NiPt<sub>2</sub>Co (Pmmm, no. 47) by AM05 (remark: doubtful: it includes the strain energy of another functional's geometry) → formation energy -0.07 eV per atom
Si<sub>8</sub>C<sub>7</sub>Ge (Pm, no. 6) by PW91 → density of states within about 0.4 eV of the Fermi level 0.076 states/eV per atom
Pt<sub>3</sub>NiCo<sub>4</sub>B<sub>4</sub> (Amm2, no. 38) by GGA-PBEsol → net magnetic moment 0.35 μB per atom
VZr<sub>3</sub>O<sub>8</sub>(001) slab (Immm, no. 71), thickness t = 3.4 Å by GGA-PBE → mean distance to the nearest neighbour 1.973 Å, distance between the film's outermost nuclei 2.435 Å, shortest distance between two atoms 1.862 Å